Computed values

Compound  Space group  System  Functional  Remark  Result
Σ59 (3 3 10)[1-10] symmetric tilt grain boundary in bcc W  -  -  PBEsol + Landauer transport  the same calculation in r2SCAN missed its lab check  specific resistance 1.39 fΩ m²; mean electron reflection probability 56.8 %; Landauer conductance per area 0.4086 ×10¹⁵ S/m²
Mn substituting for Ru at the Σ3 (111)[1-10] symmetric tilt grain boundary in CsCl-type RuAl  -  3.24 solute atoms per nm²  PBEsol + Landauer transport  the same calculation in r2SCAN missed its lab check on pure metals' clean boundaries; the functionals differ widely on the added resistance; what a magnetic solute adds depends strongly on the functional; may not be converged  specific resistance added to the clean boundary's 0.030 fΩ m²; specific resistance 1.52 fΩ m²; mean electron reflection probability 67.9 %; Landauer conductance per area 0.4453 ×10¹⁵ S/m²
SiO2 on the Si3N4 substrate  -  Si atom (bonded to 4 N at 1.69 to 2.03 Å; 2.9 Å from the defect's centre; 5.2 Å into the amorphous Si3N4 from the interface) at an N vacancy (charge +1; 5.8 Å into the amorphous Si3N4 from the interface) in a stack  HSE06 ΔSCF  atoms' shifts narrowly missed their lab check; one small model of the interface; atoms move off their sites; the frozen core made Si's shifts 12% too large in test molecules  core-level Si 2p binding-energy shift (relative to the same atom without the defect) 0.66 eV
hydroxylated monoclinic HfO2(-111), with 2.3 terminal OH and 2.3 bridging OH per nm²  -  C atom (bonded to 3 H and Ga; C-Ga 1.97 Å) of intact adsorbed GaMe3, coverage 0.76 per nm²  PBEsol ΔSCF on r2SCAN+rVV10 geometries  its lab check passed, but had no case like this  core-level C 1s binding energy (from the vacuum level of the adsorbate-free surface, calibrated to one measured line) 288.40 eV
C (carbon)  Fd-3m, No. 227  nearest-neighbor Si_C–H_i pair, charge +1, C1 symmetry, atom: the defect's H, with 2 C as neighbours  r²SCAN  -  on-site force constant (stiffest axis, with all other atoms held) 35.8 eV/Å²; on-site force constant (middle axis, with all other atoms held) 7.12 eV/Å²; on-site force constant (softest axis, with all other atoms held) 1.00 eV/Å²; harmonic zero-point energy with H less that with D 87 meV
gas-phase dissociative electron attachment e⁻ + BMe2(O2CH) → BMe2⁻ + O2CH  -  -  CCSD(T)//ωB97X-D3(BJ)  not checked against measurements  thermochemical threshold energy at 0 K 5.65 eV
gas-phase reaction IrF6 → IrF5 + F  -  -  PBE0-D3(BJ)  not checked against measurements  reaction enthalpy at 298 K 306.9 kJ/mol; reaction entropy at 298 K and 1 bar 175 J/(mol K)
(11-20) twin boundary of WC-structured TaN  -  -  RPBE  not checked against measurements  work of separation 4.91 J/m²
gaseous YCl3(C2H4)  -  name: trichloro(ethylene)yttrium  r2SCAN-D4//ωB97X-D3(BJ)  not checked against measurements  vertical ionization energy 10.26 eV; vertical electron affinity 1.08 eV; adiabatic electron affinity 1.98 eV; anion vertical detachment energy 2.80 eV
the gas-phase reaction W(vinyl)F5 → WF5 + vinyl  -  -  PBE0-D3(BJ)  not checked against measurements  bond dissociation enthalpy at 298 K 230.8 kJ/mol; reaction entropy at 298 K and 1 bar 188 J/(mol K)
amorphous In-Ga-Zn oxide (In:Ga:Zn = 1:2:1)  -  Zn atom (bonded to 4 O; 3.94 Å from the defect) at an O vacancy holding two H (charge 0; as two H on metals; the missing O was bonded to 1 Ga and 3 Zn; nearest metals Zn at 1.7 Å, Zn at 1.9 Å, Zn at 1.9 Å, Ga at 2.4 Å and In at 3.5 Å)  r²SCAN  such values missed their lab check; a learned potential made the glass; includes a lasting rearrangement of the glass  quadrupole coupling C_Q of ⁶⁷Zn -21.1 MHz; field-gradient asymmetry η 0.84
In3AlAs4  P-43m, No. 215  B_As center, ordered alloy  r2SCAN+rVV10 with HSE06 band edges  -  zero phonon line (electron capture at charge -1) 0.55 eV; relaxation energy (electron capture at charge -1) 0.19 eV; mean phonon energy (electron capture at charge -1) 31 meV; lower bound on the Huang Rhys factor (electron capture at charge -1) 5.9; classical barrier to nonradiative capture (electron capture at charge -1) 0.18 eV; emission width at 300 K (electron capture at charge -1) 0.24 eV
H3PO4-promoted Si–N hydrolysis of the silicon nitride model cluster SiF3-NHSiH3 in water  -  3 extra explicit H2O, [etchant] = 1 M, associative pathway  r2SCAN-D4/SMD//B3LYP-D4  this method missed its lab check; no saddle was found, so a constrained structure stands in for it  Gibbs energy of the first transition state relative to the separated reactants (Si-O forms, 25 °C) 23.5 kJ/mol; Gibbs energy of the sixth transition state relative to the separated reactants (Si-N breaks, 25 °C) -5.4 kJ/mol
silylation channel of the gas-phase NiCl2 + Si2H6 reaction leading to Ni(SiH3)Cl + SiH3Cl  -  -  PBE0-D3(BJ)//ωB97X-D3(BJ)  not checked against measurements  reaction enthalpy at 298 K 36.6 kJ/mol
amorphous Ga2O3 (a-Ga2O3)  -  O atom (bonded to 4 Ga; 3.21 Å from the defect) at an O vacancy holding one H (charge +1; as H on metal; the missing O was bonded to 4 Ga; nearest metals Ga at 1.8 Å, Ga at 2.1 Å, Ga at 2.2 Å, Ga at 2.3 Å and Ga at 3.4 Å)  HSE06 on r2SCAN geometries  such values missed their lab check; a learned potential made the glass  quadrupole coupling C_Q of ¹⁷O -1.91 MHz
interstitial Ru in amorphous Zr41Si11N48  -  largest interstitial voids as initial sites, relaxed, arithmetic mean over sites  PBEsol on r2SCAN geometries  not checked against measurements; a learned potential made the glass  solution energy (against bulk Ru) 0.35 eV